tetragonal In5CoLa [No. 123] was studied in AM05, where its DOS within ~0.2 eV of EF equals 0.400 states/eV per atom.

Within HSE12s, hexagonal NiScSi [No. 189] is found to have a calculated bandgap energy of 0.00 eV.

orthorhombic Mo2Nb2CN2 [No. 44] was studied in PET-MAD-S 1.6 (machine-learned potential), where its V/N equals 11.6 A^3/atom.

Within DFT-LDA, cubic AlCuNiTa [No. 216] is found to have a DOS within ~0.2 eV of EF of 0.472 states/eV per atom and a mean Fermi velocity ⟨vF⟩ of 4.492 10⁵ m/s.

Within r2SCAN meta-GGA, orthorhombic PtLi2S2 [No. 36] is found to have a static relative permittivity of 39.5.

MgZn2F6 [P-31m] (at 16 GPa) was studied in DFT (PBEsol) (remark: without LO-TO splitting), where its highest phonon wavenumber at q = 0 (without LO–TO splitting) equals 560 cm-1.

tetragonal AgRhW2 [No. 139] was studied in MACE-MPA-0 (machine-learned potential), where its elastic stiffness constant C44 equals 132.5 GPa and its ν (Hill average) equals 0.381.

monoclinic Au2Pt [No. 12] ([100] axis strained uniaxially by +2.4%) was studied in DFT (PBEsol), where its lowest optical phonon frequency at Γ (imaginary shown as negative) equals 77.51 cm-1.

Within r2SCAN meta-GGA, rhombohedral VSrF6 [No. 166] (-1% isotropic strain within the (11-20) plane) is found to have a lowest optical phonon frequency at Γ (imaginary shown as negative) of -42.13 cm-1.

cubic K3TeF [No. 221] was studied in AM05, where its calculated bandgap energy equals 2.49 eV.

CaWO4 [I41/a] was studied in PET-MAD-S 1.6 (machine-learned potential), where its lowest optical phonon frequency at Γ (imaginary shown as negative) equals 85.76 cm-1.

Zr3S5Se [Cm] was studied in rev-vdW-DF2 (remark: doubtful: it includes the strain energy of another functional's geometry), where its E_f equals -1.69 eV atom⁻¹.